Calculated properties

When CdCs2O2 (I4/mmm) (on the lattice of Rb2CdO2) is calculated with HSE06+BSE, the binding energy of the lowest direct exciton is 1.133 eV.
When Li2TlPO4 (I-42m) (-0.5% uniaxial strain along [100]) is calculated with HSE06+BSE, the binding energy of the lowest direct exciton is 0.575 eV, the energy of the lowest bright exciton is 3.950 eV and the refractive index at 589 nm with excitons is 2.132.
We ran HSE06+BSE on BaKSeCl (P4/mmm) and found that its binding energy of the lowest direct exciton is 0.652 eV and its energy of the lowest bright exciton is 2.603 eV.
When Sr2LuPO6 (Fm-3m) is calculated with HSE06+BSE (remark: doubtful), the binding energy of the lowest direct exciton is 0.971 eV, the energy of the lowest bright exciton is 5.880 eV and the refractive index at 589 nm with excitons is 1.984.
When zircon-type LuVO4 (I41/amd) (+0.8% biaxial strain in the (001) plane) is calculated with HSE06+BSE (remark: doubtful), the binding energy of the lowest direct exciton is 1.101 eV and the refractive index at 589 nm with excitons is 2.164.
When SnBa2F6 (Immm) is calculated with HSE06+BSE, the binding energy of the lowest direct exciton is 1.389 eV, the energy of the lowest bright exciton is 4.255 eV and the refractive index at 589 nm with excitons is 1.791.
We ran HSE06+BSE on RbAsCl3F (P1) (-3% biaxial strain in the (001) plane) and found that its binding energy of the lowest direct exciton is 1.648 eV, its energy of the lowest bright exciton is 3.223 eV and its refractive index at 589 nm with excitons is 1.932.
We ran HSE06+BSE on LiHF (C2/m) and found that its binding energy of the lowest direct exciton is 1.724 eV, its energy of the lowest bright exciton is 7.647 eV and its refractive index at 589 nm with excitons is 1.475.
Experiment gives S (orthorhombic, Fddd) at ambient pressure a refractive index of 2.08 (mean over the principal directions). When rhombohedral S (R-3) (at 1 GPa) is calculated with HSE06+BSE, the binding energy of the lowest direct exciton is 0.667 eV and the refractive index at 589 nm with excitons is 2.536.
When ordered LaCN2I0.5Br0.5 (Pm) is calculated with HSE06+BSE (remark: doubtful), the binding energy of the lowest direct exciton is 0.434 eV and the refractive index at 589 nm with excitons is 2.355.
In experiments on GeS2 (amorphous), the refractive index is 2.2 (at 589 nm). When GeS2 (P4_12_12) is calculated with HSE06+BSE, the binding energy of the lowest direct exciton is 0.444 eV and the refractive index at 589 nm with excitons is 2.628.
When ordered Mg0.6Zn0.4O (Immm) is calculated with HSE06+BSE, the binding energy of the lowest direct exciton is 0.501 eV and the refractive index at 589 nm with excitons is 1.905.
We ran HSE06+BSE on Sn2NaAgCl6 (R3) and found that its binding energy of the lowest direct exciton is 1.429 eV, its energy of the lowest bright exciton is 2.998 eV and its refractive index at 589 nm with excitons is 2.114.
When anatase HfO2 (I4_1/amd) (at 3 GPa) is calculated with HSE06+BSE, the binding energy of the lowest direct exciton is 0.555 eV.
We ran HSE06+BSE on ZrSc2CaO6 (R3) (+1.2% shear strain between [11-20] and [0001]) and found that its binding energy of the lowest direct exciton is 0.902 eV, its energy of the lowest bright exciton is 5.309 eV and its refractive index at 589 nm with excitons is 2.131.
We ran HSE06+BSE on V2Zn3O8 (P-1) and found that its binding energy of the lowest direct exciton is 1.204 eV, its energy of the lowest bright exciton is 3.295 eV and its refractive index at 589 nm with excitons is 2.086.
We ran HSE06+BSE on GaAsO4 (I-4) (on the lattice of AlAsO4) and found that its binding energy of the lowest direct exciton is 1.398 eV, its energy of the lowest bright exciton is 4.505 eV and its refractive index at 589 nm with excitons is 1.704.
When LaAlH6 (Fm-3m) is calculated with G0W0+BSE (remark: doubtful), the binding energy of the lowest direct exciton is 1.102 eV and the refractive index at 589 nm with excitons is 1.927.
We ran HSE06+BSE on Ba3SiSeS3O (R3m) and found that its binding energy of the lowest direct exciton is 0.492 eV and its refractive index at 589 nm with excitons is 2.425.
When Al2PSbO8 (Cmmm) is calculated with HSE06+BSE, the binding energy of the lowest direct exciton is 0.437 eV and the refractive index at 589 nm with excitons is 1.861.
Experimentally, unstrained WZnO4 (P2/c) has a refractive index of 2.2. We ran HSE06+BSE on WZnO4 (P2/c) (-1% uniaxial strain along [010]) and found that its binding energy of the lowest direct exciton is 0.425 eV, its energy of the lowest bright exciton is 4.145 eV and its refractive index at 589 nm with excitons is 2.336.
When Mg2BaO3 (Immm) is calculated with HSE06+BSE, the binding energy of the lowest direct exciton is 0.505 eV and the refractive index at 589 nm with excitons is 2.016.
In experiments on ZrCaSi2O7 (C2), the refractive index is 1.736 (gittinsite, at 589 nm). We ran HSE06+BSE on gittinsite (ZrCaSi2O7) and found that its binding energy of the lowest direct exciton is 1.369 eV, its energy of the lowest bright exciton is 5.422 eV and its refractive index at 589 nm with excitons is 1.860.
We ran HSE06+BSE on Ba2ZrGeO6 (Fm-3m) and found that its binding energy of the lowest direct exciton is 0.633 eV and its refractive index at 589 nm with excitons is 2.136.